Computed values

With PBEsol, we obtain for monoclinic Mg5CoS6 [C2/m] a cell volume per atom of 16.8 A^3/atom.
With Stillinger-Weber (force field), we obtain for 6H-ZnS (+1.5% uniaxial strain along [11-20]) an E(ε) − E(0) of 0.805 meV/atom and a σ_uniaxial (tensile > 0) of 0.912 GPa.
Calculations on monoclinic VNiSi3 [P2/m] with PBEsol yield a density of states within about 0.2 eV of the Fermi energy of 0.544 states/eV per atom, a near-E_F spin polarization of 47.10 % and a maximum local spin moment of 1.040 Bohr magnetons.
Calculations on orthorhombic HfVNb2N2 [Amm2] with PBEsol yield a cell volume per atom of 13.0 A^3/atom.